DFT results

Within r2SCAN, Au6Cu5Ni [Immm] is found to have a formation energy from the elements of 0.0 eV/atom.
YBiWO6 [P-31c] was studied in r2SCAN, where its formation energy from the elements equals -2.5 eV/atom.
Within r2SCAN, RbPm2F7 [Cmmm] is found to have a formation energy from the elements of -4.1 eV/atom.
LaAgAs2 [Pbcm] was studied in r2SCAN, where its formation energy from the elements equals -1.0 eV/atom.